Within GGA-PBE, a (010)-oriented surface of S1 Se5 Zn6 (#8) (6.0 Å thick film) is found to have an electron affinity (EA) of 3.77 eV.
The (110) surface of SnGe (F-43m) (8.7 Å film, hydrogen-capped) was studied in GGA-PBEsol, where its electron affinity (EA) equals 3.78 eV.
Within GW (G0W0@PBE), zinc blende indium phosphide (#216) is found to have a calculated energy gap of 1.10 eV. In experiments on it, the band gap is 1.35 eV (sphalerite, at Γ).
Within GGA-PBE, v_Mg⁰ in magnesium oxide (#225) (54-site supercell) is found to have a calculated largest energy gap near the Fermi level of 4.509 eV and a calculated E_LUMO − E_HOMO of 0.000 eV. As measured, undoped MgO (Fm-3m) has a band gap of 7.6 eV.